First-principles data

With r2SCAN, we obtain for Pt2Ag (P63/mmc) a volume of 16 Å³/atom.
With the Boltzmann equation for a metal (r2SCAN, scaled by Ziman's formula, with PBEsol's spin-orbit correction), we obtain for ordered Hf0.5Zr0.5N (P4/mmm) (spin-orbit: if heavy) a phonon-limited resistivity at 77 K by Ziman's formula in r2SCAN, with any correction for spin-orbit coupling of 1.79 μΩ cm.
Calculations on SrCu3O4 (Pm-3n) with r2SCAN yield a bulk modulus of 155 GPa.
Calculations on TlAl2As3 (Cc) with r2SCAN+rVV10 yield a bulk modulus of 67 GPa.
With r2SCAN, we obtain for the (113) surface of CdZn3Sb8 (C2) (remark: may be polar) a surface energy of 0.4 J/m2.
With r2SCAN, we obtain for BiPd3Te2 (P63/mmc) (wavelength: 1000, thickness: 10) a yellowness b* of 1, a chroma C* of 3, a share of sunlight that a flat surface absorbs of 29 %, a transmittance of daylight through a film 10 nm thick of 30 %, a width of the hyperbolic range of photon energy of 0.00 eV and a contrast of the reflectance between polarisations at 1000 nm of 2 points.
Calculations on HgCdGeS4 (I-4) with HSE06 yield a calculated band gap of 2.4 eV.
With HSE06, we obtain for HgGa2SiP4 (I-4) a volume of 21 Å³/atom.
Calculations on Pd5BH4 (C2/m) with PBEsol yield a logarithmic mean energy of the phonons that couple of 18.3 meV, a London penetration depth without defects of 41 nm, a coherence length without defects of 1390 nm and a product of λ and the phonons' mean square energy of 1464 meV².
With HSE06, we obtain for BeZr6Cl12 (P-1) a calculated least direct gap of 1.70 eV.
Calculations on ordered BeTe0.5Se0.5 (P-4m2) with HSE06 yield a volume of 20 Å³/atom.
With r2SCAN, we obtain for KBa3Hf2Nb2O12 (P-4m2) an energy of formation of -3.3 eV/atom.
Calculations on Ba4PbBi3O12 (R-3) with r2SCAN yield a contrast of the reflectance between polarisations at 555 nm of 1 points.
Calculations on SrSnTeO6 (P312) with Boltzmann equation in r2SCAN yield a share of the lattice thermal conductivity that is tunnelling between modes at 300 K by the Boltzmann equation in r2SCAN of 1.59 %, a ratio of the best direction's lattice thermal conductivity to the worst's at 300 K by the Boltzmann equation in r2SCAN of 2.28, a lattice thermal conductivity in its worst direction at 300 K by the Boltzmann equation in r2SCAN of 4.36 W/(m K), a mean width of the phonons, as a share of their frequency, at 300 K by the Boltzmann equation in r2SCAN of 1.05 % and a mean lattice thermal conductivity in r2SCAN at 300 K of 8.1 W/(m K).
Calculations on MgCu4As2 (R-3m) with r2SCAN yield a volume of 15 Å³/atom.
Calculations on L10 PdZn (P4/mmm) with r2SCAN yield a net moment of 0.0 μB/atom.